Calculated properties

- MgYNi<sub>2</sub>Si<sub>2</sub> [#164], (10-10) surface, film 17.4 angstroms in thickness: DFT (r2SCAN) specific surface energy 2.1 J/m²
- MgYPdAu [#216]: PET-OMAD-S (machine-learned potential) volume per atom 19 Å³ per atom
- Nb<sub>2</sub>AuC [#166], Cu<sub>Au</sub> center, 1 of 7 replaced: r²SCAN+D3(BJ)-ATM density of states within about 0.4 eV of the Fermi energy 0.498 states/eV per atom
- Sr<sub>2</sub>RuGa [#160], Al<sub>Ga</sub> center, 14.3% Al substitution: AM05 density of states within about 0.4 eV of the Fermi energy 0.693 states/eV per atom
- ZrTi<sub>3</sub>Si<sub>4</sub>O<sub>16</sub> [#5]: DFT (r2SCAN) (remark: doubtful) effective mass of electrons 4.95 m_0
- CuAl<sub>2</sub>AsSe<sub>2</sub> [#119]: DFT (r2SCAN) unit-cell edge length a 3.955 Å, lattice parameter c 16.90 Å, density 4.402 g cm⁻³, mean nearest-neighbor separation 2.424 Å, minimum interatomic distance 2.414 Å
- Ca<sub>2</sub>Pd<sub>3</sub>AuAl<sub>4</sub> [#115], Na<sub>Ca</sub> center, 1 of 8 replaced: r²SCAN+SOC density of states within about 0.4 eV of the Fermi energy 0.441 states/eV per atom
- CsCdZn<sub>3</sub>As<sub>3</sub> [#25]: DFT (r2SCAN) unit-cell edge length a 4.231 Å, lattice parameter b 4.311 Å, lattice parameter c 10.79 Å